Calculated properties

Task: estimate the r²SCAN+rVV10 result for an antipolar o-Hf₀.₅Zr₀.₅O₂ (100) film (Pbca, freestanding, 6 cation layers thick) (indexed with a = 10.0 Å, b = 5.2 Å, c = 5.1 Å, Hf and Zr on alternating planes, each surface with 2 × (2 F in place of one O) per 27 Å²) (remark: not checked against measurements; the k-mesh can miss a band edge).
Answer: electron affinity from the bulk CBM, averaged over both surfaces 3.50 eV

Q: What does HSE06 on r²SCAN+rVV10 geometries give for a freestanding HfO₂ membrane with (110) faces and 4 cation layers, derived from the tetragonal P42/nmc polymorph (indexing cell 3.6 Å × 3.6 Å × 5.2 Å, H₂O uptake of 2 per 26 Å² per side) (remark: not checked against measurements; sensitive to the arrangement of H; the k-mesh can miss a band edge)?
A: The electron affinity from the bulk CBM, averaged over both surfaces is 0.29 eV.

Q: What does r²SCAN+rVV10 give for a free-standing (110) slab of polar orthorhombic (Pca21) ZrO₂ with 8 cation layers (c as the polar axis, uptake of 3 NH₃ per surface in a 37 Å² cell) (remark: not checked against measurements; some molecules are loosely bound and turn easily; sensitive to the arrangement of H; the k-mesh can miss a band edge)?
A: The electron affinity from the bulk CBM, averaged over both surfaces is 1.06 eV.